Calculated properties

At the r²SCAN+rVV10 level, HgSn4SeTe4 (I4mm) shows a near-Fermi-level density of states (DOS, window half-width ≈ 0.2 eV) of 0.260 states/eV per atom.